First-principles data

- Cr4NiO8Zn (space group Cm): r2SCAN+U second-order elastic constant C11 296 GPa, second-order elastic constant C12 138 GPa, second-order elastic constant C13 138 GPa, second-order elastic constant C22 322 GPa, second-order elastic constant C23 137 GPa, second-order elastic constant C33 338 GPa
- KSrBe2(BO3)2F (space group P63/m): HSE06 calculated minimum direct energy gap 6.90 eV, bandgap calculated with spin–orbit coupling (SOC) 6.74 eV
- La3O7Te (space group Cmcm): r2SCAN ε1 at 633 nm 4.6, imaginary part of the dielectric function at 633 nm 0.03
- Y2CrO6 (space group I-42m): r2SCAN electron effective mass in the ab plane 1.7 m0, c-axis electron effective mass 3.5 m0